DFT results

1. sublimation Ti2(dmae)4(C2H4O2)2(s) → Ti2(dmae)4(C2H4O2)2(g) (C2H4O2 has SMILES [O-]CC[O-]), molecular crystal, space group P-1, Z = 1 in the primitive cell: rev-vdW-DF2 (remark: this method missed its lab check on differences between like compounds; probably too high, as the crystal has no thermal expansion or disorder) molar sublimation entropy Δ_subS_m(298 K, 1 bar) 261 J/(mol K)